Simulation summary

At the hybrid DFT (HSE06) level, Fe at the Ga position in ZnGaInO4 (No. 10) (Ga and Zn ordered in rows, charge 0, spin 5/2, about Cs symmetry, nucleus: In with 6 O at 2.15 to 2.21 Å, 3.62 Å from the atom with the most spin, mean of 2 alike) shows a CQ(¹¹⁵In) of 152 MHz, an EFG asymmetry parameter η of 0.85, a spin density integrated over the atom's Voronoi cell of 0.002 electrons, an atomic s spin population ρs (PAW sphere) of 0.001 electrons, a p contribution to the site's PAW-sphere spin magnetisation of 0.001 electrons and an integrated d spin density inside the atomic PAW sphere of 0.001 electrons.
At the DD-PBE0 on HSE06 geometries level, Cr at the In position in cubic In2O3 (charge +1, spin 1, on the In site with 6 O at a mean 2.19 Å, about C2 symmetry, nucleus: In with 6 O at 2.16 to 2.30 Å, 3.79 Å from the atom with the most spin, mean of 2 alike) shows a CQ(¹¹⁵In) of 170 MHz and a spin density integrated over the atom's Voronoi cell of 0.001 electrons.